Computed values

substitutional N on the O site at the 90° head-to-tail (011) domain wall of orthorhombic Pca2_1 HfO2, a twin that exchanges b and c, by the operation (a,c,b), charge -1, defect at (0.25, 0.75, 0.25) of the non-polar parent's cell, O site 3-fold in one domain and 4-fold in the other, one defect per 74 Å² of wall, wall moving with oxygen staying in its cation tetrahedron by HSE06 on r2SCAN+rVV10 geometries (remark: not checked against measurements; the periodic cell distorts the wall's potential step; the wall slides freely from some places; uncorrected for its images' field, which can attract the wall) => highest overall energy barrier for domain-wall motion past the defect in the easier direction 0.121 eV, maximum cumulative energy rise as the domain wall passes the defect, harder direction 0.565 eV